First-principles data

Al in place of Si at the interface of NiSi(010) on Si(001), 1.69×10¹⁴ per cm² by r2SCAN (remark: an idealized interface; this method failed its lab check) -> Schottky barrier height for electrons 0.52 eV, ΦBp 0.26 eV
Ti on InAs(001) by r²SCAN with HSE06 band edges (remark: this method failed a lab check: a barrier's change between two contacts on one III–V crystal; this method failed a lab check: a barrier's change between two nitrides or other such compounds on Si or Ge) -> n-type Schottky barrier -0.42 eV, p-type Schottky barrier 0.67 eV
film of TiAl(101) on LaOBr(001) (matlockite structure) by r²SCAN+rVV10 with HSE06 band edges -> n-type Schottky barrier 1.26 eV
TaNi₃ in contact with ZnSe(110) by r²SCAN with HSE06 band edges (remark: this method failed its lab check) -> n-type Schottky barrier 0.81 eV, p-type Schottky barrier 1.48 eV
film of Ag(111) on SnO₂(101) (rutile structure) by r²SCAN+rVV10 with HSE06 band edges -> n-type Schottky barrier -0.12 eV [measured: Ag on SnO2: Schottky barrier for electrons 0.65 eV (298 K, photoresponse)]
TiW(100) [bcc (100)] deposited on HfS₂(0001) by r²SCAN+rVV10 with HSE06 band edges (remark: this method failed a lab check: a barrier's change between two metals on one substrate) -> n-type Schottky barrier 0.27 eV, p-type Schottky barrier 1.58 eV
PtSb(101̄1) deposited on HfSe₃(001) by r²SCAN+rVV10 with HSE06 band edges (remark: this method failed a lab check: a barrier's change between two metals on one substrate) -> n-type Schottky barrier 0.38 eV, p-type Schottky barrier 0.44 eV
NiSi₂(111)/1L-SnS₂ by r²SCAN+rVV10 with HSE06 band edges (remark: this method failed a lab check: a barrier's change between two contacts, against spectra) -> n-type Schottky barrier 0.201 eV, p-type Schottky barrier 2.262 eV